Simulation summary

The (210) face of B27 TiSi was studied in r2SCAN+rVV10, where its workfunction equals 4.5 eV.
The (011) surface of Ta3AlC (Cmcm) was studied in r²SCAN, where its workfunction equals 4.2 eV.
The (10-11) surface of Hf3Ti2Ge3 (P63/mcm) was studied in r²SCAN, where its workfunction equals 3.6 eV.
The (132) face of Mn2Co3Si (manganese cobalt silicide) (Cmmm) was studied in r²SCAN, where its workfunction equals 4.5 eV.
Within r²SCAN, the (10-10) face of Hf5Sn3 intermetallic (P6_3/mcm) is found to have a workfunction of 4.4 eV.
Within r²SCAN, the (310) face of Ta5GeSi2 (I4/mcm) is found to have a workfunction of 4.1 eV.
Within r²SCAN, the (116) face of Ca2Pt7ZnP3 (calcium platinum zinc phosphide) (I-4m2) is found to have a workfunction of 4.5 eV.
Within r²SCAN, the (110) face of MgTiAu2 intermetallic (Fm-3m) is found to have a workfunction of 4.1 eV.
The (013) face of Y3CuSn2 intermetallic (Pnma) was studied in r2SCAN+rVV10, where its workfunction equals 3.9 eV.
The (11-2) face of TiIr4 intermetallic (C2/m) was studied in r²SCAN, where its workfunction equals 5.1 eV.
The (013) face of Ir2Si (iridium silicide) (Pnma) was studied in PBEsol, where its workfunction equals 5.3 eV.
Within r²SCAN, the (013) surface of Sr3Ag2Ga9 (Immm) is found to have a workfunction of 3.0 eV.
The (110) face of L21 Zr2TiAl was studied in r²SCAN, where its workfunction equals 4.0 eV.
Within r2SCAN+rVV10, the (114) face of ZrTiAs (zirconium titanium arsenide) (I4/mmm) is found to have a workfunction of 3.6 eV.
Within r²SCAN, the (0001) surface of Sc3Zr2Sb3 (P63/mcm) is found to have a workfunction of 3.0 eV.
Within r²SCAN, the (011) face of HfAu3 intermetallic (Pmmn) is found to have a workfunction of 4.9 eV.
The (10-14) face of YTaC2 (yttrium tantalum carbide) (R-3m) was studied in r2SCAN+rVV10, where its workfunction equals 3.8 eV.
Within r²SCAN, the (11-20) face of Zr5Pb3Sn intermetallic (P6_3/mcm) is found to have a workfunction of 3.9 eV.
The (101) surface of Dy3Sc2S7 (C2/m) was studied in r²SCAN, where its workfunction equals 4.2 eV.
Within r²SCAN, the (201) face of NiRu intermetallic (P4/mmm) (no spin) is found to have a workfunction of 4.8 eV.
The (221) surface of Pd3Zn (Pm-3m) was studied in r²SCAN, where its workfunction equals 4.8 eV.
The (001) surface of HfPtZn (Cmcm) was studied in r²SCAN, where its workfunction equals 4.2 eV.
Within r²SCAN, the (10-1) face of Ho3CO2 (C2/c) is found to have a workfunction of 2.3 eV.
Within r²SCAN, the (10-14) face of Fe5Co2 intermetallic (R-3m) is found to have a workfunction of 4.1 eV.
Within r²SCAN, the (001) surface of KCu9Si4 (I4/mcm) is found to have a workfunction of 3.2 eV.
Within r²SCAN, the (301) face of Ta2MoBe2 intermetallic (P4/mbm) is found to have a workfunction of 4.3 eV.
The (10-13) face of La3TeS2 (P-3m1) was studied in r²SCAN, where its workfunction equals 2.7 eV.
The (10-1) surface of Th4As3S (P2/c) was studied in r²SCAN, where its workfunction equals 2.9 eV.
Within r2SCAN+rVV10, the (111) surface of Ti2C (Fd-3m) is found to have a workfunction of 4.7 eV.
The (31-1) face of Ni5B2 (nickel boride) (C2/c) (no spin) was studied in r²SCAN, where its workfunction equals 4.7 eV.
Within r²SCAN, the (001) surface of Sr5Sn2Bi (I4/mcm) is found to have a workfunction of 3.5 eV.
Within r²SCAN, the (10-13) face of LaCuSi (lanthanum copper silicide) (P6_3/mmc) is found to have a workfunction of 3.0 eV.